{"formula": "Cs₄CrSe₂S₂", "sg": "C2", "xc": "GGA-PBEsol", "remark": "doubtful", "directionally averaged hole effective mass (harmonic mean) [mₑ]": 2.231}
{"formula": "AgCuHgGeTe₄", "sg": "I4̄", "case": "In on the Ge site, sublattice concentration 1/4", "xc": "optPBE-vdW", "substitutional energy [eV]": -0.52}
{"formula": "VSn₃S₃Se₅", "sg": "Pm", "case": "two-dimensional (2D) nanosheet, 1 ML", "xc": "HSEsol", "net spin moment [μ_B/atom]": 0.08}
{"formula": "MgPt5Pd2", "sg": "I4/mmm", "case": "(100) surface, 5.8 Å film", "xc": "GGA-PBEsol", "density of states N(E) averaged over approximately E_F ± 0.2 eV [states/eV per atom]": 1.396}
{"formula": "Zr4GaGe7", "sg": "C2", "case": "Hf substituting for Zr (next to 10 Ge), 1 in 16", "xc": "r2SCAN+D3(BJ)-ATM", "density of states N(E) averaged over approximately E_F ± 0.4 eV [states/eV per atom]": 0.221}
{"formula": "ScHf₂NiCu₂Al₃(010) slab", "sg": "Amm2", "case": "film thickness 22.3 Å", "xc": "GGA-PBEsol", "density of states N(E) averaged over approximately E_F ± 0.2 eV [states/eV per atom]": 0.712}
{"formula": "TiNbAu₈", "sg": "P4/m", "xc": "LDA", "net spin moment [μ_B/atom]": 0.00}
{"formula": "ZrNb2Mo", "sg": "P4/mmm", "xc": "HSE03", "calculated electronic band gap [eV]": 0.00}
{"formula": "Au₃SnBi₃(0001) slab", "sg": "R3̄", "case": "film thickness 11.3 Å", "xc": "HSE06", "electron work function [eV]": 4.38}
{"formula": "RuNiGaAl", "sg": "Pmmm", "xc": "vdW-DF3-opt1", "density of states N(E) averaged over approximately E_F ± 0.4 eV [states/eV per atom]": 0.336}
{"formula": "CaCoF₄(001) slab", "sg": "I4₁/a", "case": "film thickness 10.9 Å", "xc": "r²SCAN", "calculated electronic band gap [eV]": 2.21}
{"formula": "Sr₃CaPd₄Cu₂Ge₆", "sg": "Cm", "xc": "r²SCAN", "average volume per atom [Å³/atom]": 20.6}